First-principles data

3C-SiC, Mg_C, q = +4, Mg relaxed into a vacancy–Mg_i-like complex, phonon–electron scattering omitted, n_def = 1 × 10^20 cm^-3 / HSE06 (partly with r2SCAN force constants) + T-matrix and Boltzmann transport (remark: the same calculation in r2SCAN missed its lab check on dopants that give free carriers; the defect's scattering is probably a little low; may not be converged in the phonon mesh; from a small supercell, whose images affect the defect strongly) / lattice thermal conductivity (LTC) at T = 200 K: 244 W m-1 K-1 / lattice thermal conductivity (LTC) at T = 400 K: 148 W m-1 K-1 / lattice thermal conductivity (LTC) at T = 600 K: 111 W m-1 K-1